(112) TiY$_{2}$LaLiO$_{7}$ surface [P2$_{1}$] / r2SCAN meta-GGA / surface energy γ 0.94 J m-2
(20-1) BiAg$_{3}$Cl$_{7}$ surface [Cm] / r2SCAN+rVV10 (remark: may be polar) / surface energy γ 0.26 J m-2
(01-13) Ga$_{2}$PtPd$_{3}$Sc$_{2}$ surface [P3m1] / r2SCAN meta-GGA / surface energy γ 1.40 J m-2
aluminium oxide (Al$_{2}$O$_{3}$) [P2/m], (001)-oriented surface / r2SCAN meta-GGA / surface energy γ 0.80 J m-2 [experimental value: Al2O3 (phase not stated): mean surface energy = 0.905 J/m² (polycrystal)]
yttrium dioxymonocyanamide (Y$_{2}$O$_{2}$(CN$_{2}$)) [Immm], (103)-oriented surface / r2SCAN meta-GGA / surface energy γ 0.82 J m-2
(0001) Pb$_{4}$Ba$_{3}$Ge$_{2}$ surface [P-3m1] / r2SCAN meta-GGA / surface energy γ 0.60 J m-2
Ir3B [R-3c], (10-14) surface / r2SCAN meta-GGA / surface energy γ 2.13 J m-2
(0001) Be$_{2}$Mn$_{9}$Nb$_{6}$Zr$_{2}$ surface [P-6m2] / r2SCAN meta-GGA / surface energy γ 2.55 J m-2
(100) Sn$_{4}$Pd$_{4}$CoZr$_{4}$ surface [P-43m] / r2SCAN meta-GGA / surface energy γ 1.59 J m-2
(0001) ZnOs$_{3}$Zr$_{2}$ surface [P6$_{3}$/mmc] / r2SCAN meta-GGA / surface energy γ 2.16 J m-2
Sr2MgMn2As2O2 [I4/mmm], (106) surface / r2SCAN meta-GGA / surface energy γ 1.27 J m-2
(100) TaAu$_{3}$Se$_{4}$ surface [P-43m] / r2SCAN+rVV10 / surface energy γ 0.43 J m-2
tulameenite (CuPt$_{2}$Fe), (102)-oriented surface / r2SCAN meta-GGA / surface energy γ 1.78 J m-2
(10-1) HgLiNaGe surface [P-1] / r2SCAN+rVV10 / surface energy γ 0.44 J m-2
Cr2Se2S [Pbcn], (100) surface / r2SCAN+rVV10 / surface energy γ 0.77 J m-2
(21-31) TiPd$_{6}$BaSe$_{2}$S$_{6}$ surface [R-3] / r2SCAN meta-GGA (remark: perhaps lowered by a distortion) / surface energy γ 0.63 J m-2
dinickel boride (Ni$_{2}$B) [I4/mcm], (101)-oriented surface, spin-paired calculation / r2SCAN meta-GGA / surface energy γ 2.51 J m-2
(010) BiMoNb$_{5}$Sb surface [Pmm2] / r2SCAN meta-GGA / surface energy γ 2.02 J m-2
(0001) Co$_{3}$Fe surface [P-6m2] / r2SCAN meta-GGA / surface energy γ 2.18 J m-2
ZrNb3Cr2Mn6 [Cm], (100) surface / r2SCAN meta-GGA / surface energy γ 2.09 J m-2
(001) Re$_{2}$Nb$_{2}$Ba$_{3}$K$_{2}$O$_{13}$ surface [Amm2] / r2SCAN meta-GGA / surface energy γ 0.35 J m-2
(109) Mn$_{2}$Zn$_{4}$Ba$_{2}$As$_{2}$Te$_{5}$ surface [I-4m2] / r2SCAN+rVV10 (remark: may be polar) / surface energy γ 0.71 J m-2
(111) AuPd surface [I4$_{1}$/amd] / r2SCAN meta-GGA / surface energy γ 1.42 J m-2
(100) A15 GaNb$_{3}$ surface / r2SCAN meta-GGA / surface energy γ 2.16 J m-2